Task: estimate the DFT-PBEsol result for cubic perovskite strontium ferrate(IV).
Answer: current-weighted electron mean free path at room temperature 8.5 nm and net majority-spin polarisation of the electric current 16 %

Task: estimate the DFT-r2SCAN result for CCr₂V in #63.
Answer: ω_max 683 1/cm, ⟨ωph⟩ 332 1/cm, Debye temperature from the mean phonon frequency 636 K, largest gap in the phonon spectrum 87 1/cm, zero-point energy 61.7 meV per atom and isochoric specific heat capacity (298 K) 0.478 J/g·K

Q: What does DFT-r2SCAN give for TaO(AsO4) in P4/n (at 300 K)?
A: The 50% thermal conductivity accumulation frequency at 100 nm grain size is 93 1/cm and the 90% thermal conductivity accumulation frequency at 100 nm grain size is 306 1/cm.

Task: estimate the DFT-r2SCAN result for RbBa2BiO5 in Immm.
Answer: single-axis rms displacement u_rms (Rb, 0 K) 0.057 Å, single-axis rms displacement u_rms (Ba, 0 K) 0.036 Å, single-axis rms displacement u_rms (Bi, 0 K) 0.027 Å and single-axis rms displacement u_rms (O, 0 K) 0.067 Å

Q: What does DFT-r2SCAN give for Sn₂Ta in #70 (300 K)?
A: The median phonon MFP for thermal transport is 44 nm, the median group velocity of heat-carrying phonons is 2.1 km s⁻¹ and the median lifetime of heat-carrying phonons is 19 ps.

Task: estimate the r²SCAN+U result for Mn₆O₁₂Sb in #148 (300 K).
Answer: 50% thermal conductivity accumulation frequency at 100 nm grain size 67 1/cm and 90% thermal conductivity accumulation frequency at 100 nm grain size 223 1/cm

Q: What does DFT-r2SCAN give for ZrTeO5 in C2/c (at 300 K)?
A: The third-order force as a percentage of the second-order force for classical thermal displacements is 13, the percent of heat-carrying phonon scattering due to four-phonon processes is 5 and the percentage contribution of tunneling to thermal conductivity is 4.

Task: estimate the DFT-r2SCAN result for Cu₂Se₃Ti in #12.
Answer: root-mean-square displacement of copper atoms along a at 298 K 0.116 Å, Cu rms displacement from equilibrium along b, ⟨u_b²⟩^(1/2), at 298 K 0.119 Å, Cu c-axis RMS displacement at 298 K 0.111 Å, root-mean-square displacement of titanium atoms along a at 298 K 0.088 Å, Ti rms displacement from equilibrium along b, ⟨u_b²⟩^(1/2), at 298 K 0.094 Å and Ti c-axis RMS displacement at 298 K 0.091 Å